Simulation summary

We ran GFN1-xTB (tight binding) on Si-XII and found that its polycrystalline shear modulus in the Voigt-Reuss-Hill approximation is 43.70 GPa, its VRH Young's modulus is 109.1 GPa, its single-crystal elastic constant C11 is 139.8 GPa, its single-crystal elastic constant C12 is 43.37 GPa, its single-crystal elastic constant C13 is 46.22 GPa and its single-crystal elastic constant C33 is 103.8 GPa. When Si (Fd-3m) is measured, the shear modulus is 66.2 GPa. When Si (phase not stated) is measured, the Young's modulus is 160 GPa (membrane material).